Calculated properties

Calculations on NaAg2PtBr8 in P2/m with r2SCAN+rVV10 yield a CIELAB lightness L* of 51, a CIELAB a* of -6, a CIELAB b* of 1 and a CIELAB chroma C* of 6.

Calculations on Ir2FeGa in P4/mmm with r²SCAN yield a CIELAB lightness L* of 77, a CIELAB a* of -1, a CIELAB b* of -1 and a CIELAB chroma C* of 1.

Calculations on YSc2Ni in Immm, No. 71 with r²SCAN yield a CIELAB lightness L* of 74, a CIELAB a* of 0.00, a CIELAB b* of -1 and a CIELAB chroma C* of 1.

Calculations on LaGaP in C2/m with r2SCAN+rVV10 yield a CIELAB lightness L* of 60, a CIELAB a* of 0.00, a CIELAB b* of -8 and a CIELAB chroma C* of 8.

With r²SCAN, we obtain for Y2PtAu3Al4 in P-4m2, No. 115 a CIELAB lightness L* of 78, a CIELAB a* of 5, a CIELAB b* of 10 and a CIELAB chroma C* of 11.

With r²SCAN, we obtain for MnNi3Zn4 in Immm a CIELAB lightness L* of 80, a CIELAB a* of 4, a CIELAB b* of 7 and a CIELAB chroma C* of 8.

With r²SCAN, we obtain for Sr2IrCuN in P4/mmm, No. 123 a CIELAB lightness L* of 76, a CIELAB a* of 2, a CIELAB b* of 2 and a CIELAB chroma C* of 3.

Calculations on La3Mg7Ge4 in C2/m, No. 12 with r²SCAN yield a CIELAB lightness L* of 78, a CIELAB a* of 1, a CIELAB b* of 0.00 and a CIELAB chroma C* of 1.

With r²SCAN, we obtain for Sr2AuAl7 in P-4m2 a CIELAB lightness L* of 82, a CIELAB a* of -1, a CIELAB b* of -1 and a CIELAB chroma C* of 1.

With r²SCAN, we obtain for BaMgGa2 in P2_1/m, No. 11 a CIELAB lightness L* of 77, a CIELAB a* of 2, a CIELAB b* of -3 and a CIELAB chroma C* of 4.

Calculations on Zr2V3Ru in P6_3/mmc, No. 194 with r²SCAN yield a CIELAB lightness L* of 81, a CIELAB a* of 1, a CIELAB b* of 2 and a CIELAB chroma C* of 2.

With r²SCAN, we obtain for MgAgAu2Zn in P2_1/m, No. 11 a CIELAB lightness L* of 89, a CIELAB a* of 0.00, a CIELAB b* of 4 and a CIELAB chroma C* of 4.

With r²SCAN, we obtain for Y4Pt3Zn in Pmm2, No. 25 a CIELAB lightness L* of 72, a CIELAB a* of 5, a CIELAB b* of -2 and a CIELAB chroma C* of 5.

Calculations on La2CoRhN in P4/mmm, No. 123 with r²SCAN yield a CIELAB lightness L* of 78, a CIELAB a* of 0.00, a CIELAB b* of 3 and a CIELAB chroma C* of 3.

With r²SCAN, we obtain for Zr2Ni9Ga in P4/mmm, No. 123 a CIELAB lightness L* of 82, a CIELAB a* of 2, a CIELAB b* of 2 and a CIELAB chroma C* of 3.

Calculations on Er2Ni2Ga in Immm, No. 71 with r²SCAN yield a CIELAB lightness L* of 78, a CIELAB a* of -1, a CIELAB b* of 1 and a CIELAB chroma C* of 2.

With r²SCAN, we obtain for Ca2Ir3Al9 in Cmcm a CIELAB lightness L* of 64, a CIELAB a* of 5, a CIELAB b* of -13 and a CIELAB chroma C* of 14.

Calculations on Nb3RhIr2 in P4/mmm with r²SCAN yield a CIELAB lightness L* of 81, a CIELAB a* of -2, a CIELAB b* of -3 and a CIELAB chroma C* of 3.

Calculations on In4Sn2Bi5 in C2/m, No. 12 with r2SCAN+rVV10 yield a CIELAB lightness L* of 90, a CIELAB a* of 0.00, a CIELAB b* of 3 and a CIELAB chroma C* of 3.

Calculations on Ti4MoCo5 in P4/mmm, No. 123 with r²SCAN yield a CIELAB lightness L* of 76, a CIELAB a* of 2, a CIELAB b* of -4 and a CIELAB chroma C* of 4.

Calculations on Y3BC3 in Cmcm, No. 63 with r²SCAN yield a CIELAB lightness L* of 62, a CIELAB a* of 1, a CIELAB b* of 2 and a CIELAB chroma C* of 2.

Calculations on NdIr4B4 in P4_2/n, No. 86 with r²SCAN yield a CIELAB lightness L* of 75, a CIELAB a* of 0.00, a CIELAB b* of 3 and a CIELAB chroma C* of 3.

Calculations on Sc4Rh2Cu in R-3m, No. 166 with r²SCAN yield a CIELAB lightness L* of 73, a CIELAB a* of 4, a CIELAB b* of 9 and a CIELAB chroma C* of 10.

Calculations on TaCu2Zn in P4mm, No. 99 with r²SCAN yield a CIELAB lightness L* of 73, a CIELAB a* of 10, a CIELAB b* of 4 and a CIELAB chroma C* of 11.

With r²SCAN, we obtain for La2Pd5Au5 in Pmmm, No. 47 a CIELAB lightness L* of 82, a CIELAB a* of 0.00, a CIELAB b* of 2 and a CIELAB chroma C* of 2.

Calculations on SrScIrO6 in P312, No. 149 with r²SCAN yield a CIELAB lightness L* of 62, a CIELAB a* of 1, a CIELAB b* of -3 and a CIELAB chroma C* of 3.

Calculations on YNi4Zn8 in I4/mmm, No. 139 with r²SCAN yield a CIELAB lightness L* of 80, a CIELAB a* of -1, a CIELAB b* of 1 and a CIELAB chroma C* of 2.

With r²SCAN, we obtain for La2Cu3AgGe4 in P-4m2 a CIELAB lightness L* of 77, a CIELAB a* of -1, a CIELAB b* of 1 and a CIELAB chroma C* of 1.

Calculations on Rh8Al in I4/mmm, No. 139 with r²SCAN yield a CIELAB lightness L* of 90, a CIELAB a* of -1, a CIELAB b* of 3 and a CIELAB chroma C* of 3.

Calculations on YNi4Al8 in I4/mmm with r²SCAN yield a CIELAB lightness L* of 75, a CIELAB a* of 1, a CIELAB b* of -3 and a CIELAB chroma C* of 3.

With r²SCAN, we obtain for Sr2Ca3Rh2 in C2/m, No. 12 a CIELAB lightness L* of 76, a CIELAB a* of 3, a CIELAB b* of 0.00 and a CIELAB chroma C* of 3.

Calculations on Cu12GaGe3 in P4/mmm, No. 123 with r²SCAN yield a CIELAB lightness L* of 90, a CIELAB a* of -1, a CIELAB b* of 27 and a CIELAB chroma C* of 27.